Calculated properties

Formula  Case  Theory  Remark  Al Bader charge (ground state) [e]  Atoms-in-molecules (AIM) charge on Al with the core vacancy present and its charge counted [e]  Adsorbate's uptake of Bader electrons in response to core ionisation (overstates the charge transfer)
hydroxylated α-Al2O3(0001), with 15.3 bridging OH per nm²  Al atom (in C4H10Al; bonded to 2 C, and to 2 O of the surface) of the adsorbed product of the step O-H* + AlEt3 → O-AlEt2* + C2H6, coverage 0.73 per nm²  r2SCAN on r2SCAN+rVV10 geometries  the product may have lower forms  2.37  2.54  0.27